Computed values

Q: What does r²SCAN give for substitutional F on the O site (F(O)) in cubic scandium oxide [Ia-3, #206]?
A: The transition level above valence band (+1/0) is 4.42 eV and the transition level above valence band (0/-1) is 4.56 eV.

Task: estimate the DD-RSH-CAM result for substitutional Nd on the Ca site (Nd(Ca)) in orthorhombic perovskite potassium calcium fluoride (remark: 4f levels left out).
Answer: transition level above valence band (+1/0) 11.39 eV, transition level below conduction band (+1/0) 1.93 eV, transition level above valence band (0/-1) 11.98 eV and transition level below conduction band (0/-1) 1.34 eV

Task: estimate the DD-RSH-CAM result for Br vacancy in GaPoBr [P21/c].
Answer: transition level above valence band (+1/0) 1.50 eV, transition level below conduction band (+1/0) 1.14 eV, transition level above valence band (0/-1) 1.54 eV and transition level below conduction band (0/-1) 1.10 eV

Q: What does r2SCAN+rVV10 with HSE06 band edges give for antisite Se on the As sublattice (Se(As)) in monoclinic As2Se2S [C2/m, #12] (site multiplicity 4, Wyckoff letter i, coordinates 0.11, 0, 0.42)?
A: The transition level above valence band (+1/0) is 0.37 eV, the transition level below conduction band (+1/0) is 0.73 eV, the transition level above valence band (0/-1) is 0.48 eV, the transition level below conduction band (0/-1) is 0.62 eV, the transition level above valence band (-1/-3) is 0.69 eV and the transition level below conduction band (-1/-3) is 0.42 eV.

Task: estimate the DD-RSH-CAM result for a P monovacancy (V(P)) in tetragonal CdMgSi2P4 [I-4, #82].
Answer: transition level above valence band (0/-1) 1.45 eV and transition level below conduction band (0/-1) 0.76 eV

Q: What does r2SCAN with HSE06 band edges give for F on S's site in AgGaSiS4 [I-4]?
A: The transition level above valence band (+1/0) is 2.10 eV, the transition level below conduction band (+1/0) is 1.46 eV, the transition level above valence band (0/-1) is 2.32 eV and the transition level below conduction band (0/-1) is 1.24 eV.

Q: What does HSE give for interstitial H in 4H-ZnS [P63mc]?
A: The transition level above valence band (+1/-1) is 2.26 eV and the transition level below conduction band (+1/-1) is 1.15 eV.

Task: estimate the HSE result for substitutional Nb on the Hf site (Nb(Hf)) in triclinic Hf3Lu4O12 [P-1, #2] (Wyckoff position 1a (0, 0, 0)).
Answer: transition level above valence band (+1/0) 3.88 eV, transition level below conduction band (+1/0) 2.32 eV, transition level above valence band (0/-1) 4.93 eV, transition level below conduction band (0/-1) 1.27 eV, transition level above valence band (-1/-3) 5.54 eV and transition level below conduction band (-1/-3) 0.66 eV